gaseous TiF4(OH2), name: aquatetrafluorotitanium
functional: binary-encounter-Bethe (BEB) theory on G0W0 levels//ωB97X-D3(BJ)
remark: not checked against measurements
⟨σ_ion v⟩ for Maxwellian electrons at kT_e = 2 eV: 3.1e-17 m³/s
⟨σ_ion v⟩ for Maxwellian electrons at kT_e = 3 eV: 5.2e-16 m³/s
⟨σ_ion v⟩ for Maxwellian electrons at kT_e = 5 eV: 5.8e-15 m³/s
⟨σ_ion v⟩ for Maxwellian electrons at kT_e = 10 eV: 4.5e-14 m³/s